Within DD-RSH-CAM+SOC, the neutral S vacancy (site 2 of 4) in Cd1 S4 Te2 Zn5 (P3m1) (36 atoms per supercell) is found to have a computed widest gap in the density of states around EF of 1.024 eV and a computed energy separation between the highest filled and lowest empty states of 1.024 eV.